DFT results

We ran r²SCAN+D3(BJ) on BiSbSTe2 (R3m) and found that its formation energy is -0.23 eV per atom.

We ran PBEsol on AsBr3CuRb4 (P-6m2) (remark: doubtful: it includes the strain energy of another functional's geometry) and found that its formation energy is -1.13 eV per atom.

We ran PBE+U on Pb3Mn2O6 (R-3c) and found that its formation energy is -1.60 eV per atom.

When B6N5Sb (Cm) is calculated with TPSS (remark: doubtful: it includes the strain energy of another functional's geometry), the formation energy is -0.64 eV per atom.